crystal, symmetry, functional, result
PtO2, "P6_3mc, no. 186", r²SCAN+rVV10, occupation n_5d per Pt atom 7.6; band center ε_5d − E_VBM of occupied Pt states -3.77 eV; occupation n_2p per O atom 4.8; band center ε_2p − E_VBM of occupied O states -4.33 eV
Sn8ZnSr4, "Pmm2, no. 25", r²SCAN, occupation n_3d per Zn atom 10; mean energy of the filled zinc 3d states measured from the Fermi level -7.73 eV; occupation n_5s per Sn atom 1.6; mean energy of the filled tin 5s states measured from the Fermi level -6.98 eV; occupation n_5p per Sn atom 3.1; mean energy of the filled tin 5p states measured from the Fermi level -2.05 eV
Co3Li4OF11, "P1, no. 1", r²SCAN+U, occupation n_3d per Co atom 6.7; band center ε_3d − E_VBM of occupied Co states -4.37 eV; occupation n_2p per O atom 5.0; band center ε_2p − E_VBM of occupied O states -2.02 eV; occupation n_2p per F atom 5.7; band center ε_2p − E_VBM of occupied F states -2.44 eV
Bi7Pd2Ba3, "Cmmm, no. 65", r²SCAN+rVV10, occupation n_6p per Bi atom 3.6; mean energy of the filled bismuth 6p states measured from the Fermi level -2.62 eV
Yb2PdGe6, Amm2, r²SCAN, occupation n_4s per Ge atom 1.3; mean energy of the filled germanium 4s states measured from the Fermi level -8.47 eV; occupation n_4p per Ge atom 2.6; mean energy of the filled germanium 4p states measured from the Fermi level -3.18 eV
IrIn2O6, "Pnnm, no. 58", r²SCAN, occupation n_5s per In atom 0.5; band center ε_5s − E_VBM of occupied In states -5.18 eV; occupation n_5p per In atom 0.6; band center ε_5p − E_VBM of occupied In states -3.75 eV; occupation n_5d per Ir atom 6.0; band center ε_5d − E_VBM of occupied Ir states -4.82 eV
CuRhNi, "P2_1/m, no. 11", r²SCAN, occupation n_3d per Ni atom 8.8; mean energy of the filled nickel 3d states measured from the Fermi level -2.07 eV; occupation n_4d per Rh atom 8.3; mean energy of the filled rhodium 4d states measured from the Fermi level -2.98 eV; occupation n_3d per Cu atom 9.7; mean energy of the filled copper 3d states measured from the Fermi level -2.78 eV
ordered Sr0.5Ca0.5As, "P-62m, no. 189", r²SCAN+rVV10, occupation n_4s per As atom 1.7; band center ε_4s − E_VBM of occupied As states -10.27 eV; occupation n_4p per As atom 4.5; band center ε_4p − E_VBM of occupied As states -2.16 eV